First-principles data

PET-MAD-S 1.6 (machine-learned potential) gives cubic Y4P2Te3 [P-43m, No. 215] a lowest zone-centre optic mode frequency (negative when imaginary) of -32.51 cm-1.

PET-MAD-S 1.6 (machine-learned potential) gives orthorhombic ordered Si0.5Ge0.5 [Ama2, No. 40] (uniaxial [100] strain of +1.6%, laterally clamped) a lowest zone-centre optic mode frequency (negative when imaginary) of 77.11 cm-1.